Computed values

crystal & system & method & remark & Ir 4f7/2 BE (vs. E$_F$, one-point calibration to experiment) [eV] & E$_B$(Ir 4f7/2) − E$_B$(substrate Ir 4f7/2) [eV] \\
\hline
Ir(111) surface with a 1/4 ML (2×2) oxygen overlayer in fcc hollow sites & surface Ir atom (bonded to 9 Ir, and to C of the adsorbate; 1.1 Å below the adsorbate-free surface's top heavy atom) beside intact adsorbed RuCp2, surface coverage 0.98 nm⁻² & PBEsol ΔSCF on r2SCAN+rVV10 geometries & its lab check passed, but had no case like this; partly dissociated, with a bond stretched by over 18% & 60.49 & -0.32 \\